Simulation summary

W2NiAl3 [R-3m], -3% [0001] uniaxial strain by EAM (force field) (remark: doubtful: it relaxed to a cell whose proportions differ from the given one's by over 8%) → lowest optical phonon at the zone centre (negative if imaginary) 57.08 cm⁻¹